Within r²SCAN+rVV10, the reaction O-H* + Cu(dmap)2 → O-Cu(dmap)* + Hdmap (first ligand exchange; dmap = 1-dimethylamino-2-propoxo) on hydroxylated monoclinic HfO2(-111), with 2.3 terminal OH and 2.3 bridging OH per nm² (1.31 nm² cell) is found to have a TS distance between the H and O atoms that become bonded of 1.20 Å, a TS distance between the Cu and O atoms that become bonded of 2.13 Å, a TS bond length of the O–H bond that is cleaved of 1.25 Å, a TS bond length of the Cu–O bond that is cleaved of 1.95 Å, a TS bond length of the Cu–N bond that is cleaved of 2.15 Å and a lower bound on the imaginary frequency of the transition state of 880 cm⁻¹.
Within r²SCAN+rVV10, the reaction O-H* + In(acac)3 → O-In(acac)2* + Hacac (first ligand exchange) on hydroxylated (0001) surface of wurtzite-type ZnO, bearing 5.6 bridging OH groups per square nanometre (1.08 nm² surface cell) (remark: crowded by its periodic images; the polar slab has an unscreened field) is found to have a TS distance between the H and O atoms that become bonded of 1.00 Å, a TS distance between the In and O atoms that become bonded of 2.03 Å, a TS bond length of the O–H bond that is cleaved of 1.98 Å, a transition-state interatomic distance of the In–O bond broken in the reaction, smaller of two values of 2.26 Å, a TS bond length of the longer of the two In–O bonds that are cleaved of 3.85 Å and a lower bound on the imaginary frequency of the transition state of 75 cm⁻¹.